{"compound": "Sr,Nb-codoped polar orthorhombic HfO2 (Pca2₁) with 6.25% Sr and 12.5% Nb on the cation sites", "system": "stress-free, one quasi-random Hf26Nb4Sr2O64 cell", "method": "r²SCAN+rVV10", "remark": "not checked against measurements", "a-axis lattice parameter [Å]": 5.249, "cell parameter b [Å]": 5.033, "unit-cell parameter c [Å]": 5.089}